HfZrTi2O8 [#6] by WC → energy of mixing from ZrTiO4 and HfTiO4 in the Pmc21 structure 0.057 meV/atom